Calculated properties

| Formula | Case | Method | Remark | Electric quadrupole coupling constant C_Q of the O-17 nucleus [MHz] | EFG asymmetry parameter η |
|---|---|---|---|---|---|
| amorphous InGaZnO4 of low density (4.75 g/cm³) | O atom (bonded to 1 In and 2 Ga; 2.91 Å from the defect) at an O vacancy holding one H (charge -1; as H on metal; the missing O was bonded to 1 In, 1 Ga and 2 Zn; nearest metals Zn at 1.7 Å, Ga at 2.0 Å, Zn at 2.3 Å, In at 2.5 Å and Zn at 3.2 Å) | r2SCAN | such values missed their lab check; a learned potential made the glass; it may ionize in a larger cell; metals trap two of the electrons, and in HSE06 such forms are almost never as stable as charge +1 | 6.10 | 0.13 |